{"formula": "the reaction MoCp2* → Mo(Cp)* + (Cp)* on Mo(321)", "xc": "RPBE//rev-vdW-DF2", "remark": "this method puts whole depositions too far uphill", "energy of reaction with all species adsorbed separately [eV]": -0.66}
{"formula": "reaction cod* → cyclo[CCH2CH2CHCHCH2CH2CH]* + H* on Ru(0001)", "case": "cod: 1,5-cyclooctadiene", "xc": "rev-vdW-DF2", "remark": "not checked against measurements", "energy of reaction with all species adsorbed separately [eV]": -0.43}